{"compound": "monoclinic gallium oxide", "system": "sulfur on the oxygen site, charge +3, spin 1/2, on the O site with 3 Ga at a mean 1.91 Å, about C1 symmetry, nucleus: Ga with 3 O at 1.78 to 1.81 Å and 1 S at 2.36 Å, 2.36 Å from the atom with the most spin", "method": "DFT-HSE06", "remark": "this charge is never the stable one", "CQ(⁶⁹Ga) [MHz]": 63.2, "asymmetry of the EFG tensor": 0.16, "net spin within the atom's Voronoi cell [electrons]": -0.001, "l = 0 projected spin population in the atom's PAW sphere [electrons]": -0.002, "integrated p spin density inside the atomic PAW sphere [electrons]": -0.004, "Nd↑ − Nd↓ in the atom's PAW sphere [electrons]": 0.001}
{"compound": "HfZrO4", "space_group": "P21", "system": "Pt on Hf's site, an ordered alloy", "method": "r2SCAN with HSE06 band edges", "zero-phonon line for electron capture in charge state 0 [eV]": 2.87, "Franck–Condon shift for electron capture at charge 0 [eV]": 1.63, "average phonon energy ⟨ħω⟩ for electron trapping at a defect of charge 0 [meV]": 56, "HR factor S, lower limit (e⁻ capture, charge state 0)": 29.2, "classical energy barrier to non-radiative electron capture by the defect in charge state 0 [eV]": 0.24, "emission bandwidth at 300 K for electron capture by a center of charge 0 [eV]": 0.80}
{"compound": "Ga-Zn-O in the amorphous phase (Ga:Zn at. ratio 5:1)", "system": "O atom (of a hydroxyl; neighbours Ga at 1.87 Å (which has 5 O), Ga at 1.94 Å (5 O); H at 0.994 Å; 0.99 Å from the defect) at interstitial H (charge +1; as a hydroxyl; nearest metals Ga at 2.4 Å, Ga at 2.4 Å, Ga at 2.6 Å, Zn at 2.7 Å and Zn at 3.1 Å)", "method": "LAK with a full core hole on r2SCAN geometries", "remark": "such values missed their lab check; a learned potential made the glass", "O K-edge XANES onset shift (same atom, with defect minus without) [eV]": 1.88, "O K-edge XANES centroid shift (same atom, with defect minus without) [eV]": 1.83}
{"compound": "fluorinated α-Al2O3(0001), with 10.2 F per nm²", "system": "ligand transfer F* + GeCl4 → Cl* + GeFCl3, which hands Cl to a top Al atom (originally bonded to 2 O and 2 F), 1.37 nm² cell", "method": "r2SCAN+rVV10", "remark": "this method missed its lab check on barriers; the starting site has a lower form", "E(TS) − E(adsorbed state) [eV]": 0.43, "ETS relative to the separated reactants [eV]": -0.04, "activation energy of the reverse reaction, measured from the adsorbed products [eV]": 0.38}